DFT results

Formula; Space group; Case; Functional; Remark; Electron affinity (EA) [eV]; observed
beta-trisilicon tetranitride(0001); P63/m; 5.9 Å thick film; PBE; -; 3.95; Si3N4 (amorphous): electron affinity 2.1 eV
Hg3SeTe2; P3m1; (11-20) surface, 9.1 Å film; HSE06; -; 4.21; -
BeZnO2(11-20); P3m1; 5.9 Å thick film; PBE; -; 3.57; -
Ga3PAs2(11-20); P3m1; 7.9 Å thick film; r2SCAN+D3(BJ); -; 4.03; -
wurtzite boron monophosphide(11-20); -; 6.3 Å thick film; PBE+D3(BJ); -; 4.31; -
ordered PbZr0.5Ti0.5O3(010); Amm2; 16.1 Å thick film; PBE; -; 2.86; -
ordered W0.5Mo0.5Se0.5Te1.5; C2/m; freestanding sheet, thickness 1 layer; HSE06@PBE; doubtful; 3.37; -
HgSiN2; P3m1; (11-20) surface, 7.8 Å film; LDA; doubtful: the cells may differ in a second way, such as a distortion that only some of them made, so their differences needn't come from the stated change; 5.08; -